Computed values

At the r2SCAN meta-GGA level, Mg₅Rh₂ (space group Ibam) shows a ħω_p (intraband, unscreened) of 4.97 eV, a minimum principal-axis bare plasma energy ħω_p,min of 4.65 eV, a first (lowest) plasmon energy of 12.11 eV, a −ε1/ε2 at 633 nm of 0.73, an αs (opaque sample) of 31 % and a visible light transmission (VLT) through a 10 nm film of 30 %. At the r²SCAN+rVV10 level, Ba₃O₂Cl₂ (space group C2/m) shows an energy separation between the two highest valence bands of 0.53 eV.